## Hf2PbBaO6 (space group Pmm2)
PBEsol results
wavenumber of the lowest-lying optical phonon at the Brillouin zone centre (negative if imaginary): 34.65 cm-1
orientationally averaged electronic relative permittivity εr,∞: 5.330
static refractive index n(0) averaged over directions: 2.309